TiFe2Al(110) slab in Fm-3m, 4.1 Å thin film | PBEsol+DMFT | largest lasting moment of a d shell in the paramagnet 0.839 μB | largest instantaneous moment of a d shell 1.897 μB | mass enhancement of the quasiparticles 2.087
Zr3TiN in C2/m | PBEsol+DMFT | largest lasting moment of a d shell in the paramagnet 0.198 μB | largest instantaneous moment of a d shell 1.571 μB | mass enhancement of the quasiparticles 1.076
MgFeRh4Al2 in P4/mmm | PBEsol+DMFT | largest lasting moment of a d shell in the paramagnet 2.982 μB | largest instantaneous moment of a d shell 3.117 μB
FeIr3Ga2 in P4/mmm | PBEsol+DMFT | largest lasting moment of a d shell in the paramagnet 2.854 μB | largest instantaneous moment of a d shell 3.006 μB
Ru2Co8In5Ga in I4/mmm | PBEsol+DMFT | largest lasting moment of a d shell in the paramagnet 0.809 μB | largest instantaneous moment of a d shell 1.594 μB | mass enhancement of the quasiparticles 2.125
layered lithium niobite, substitutional manganese on the lithium site, 5.56% Mn doping | PBEsol+DMFT | largest lasting moment of a d shell in the paramagnet 4.783 μB | largest instantaneous moment of a d shell 4.806 μB
Mo3VSe3Te5 in P3m1, neutral selenium vacancy (site 1 of 3), 36-atom host supercell | PBEsol+DMFT | largest lasting moment of a d shell in the paramagnet 1.289 μB | largest instantaneous moment of a d shell 2.199 μB
CoAs2O6 in P-31m, (11-20) surface, 4.8 Å film | PBEsol+DMFT (remark: not the ground state) | largest lasting moment of a d shell in the paramagnet 2.935 μB | largest instantaneous moment of a d shell 2.950 μB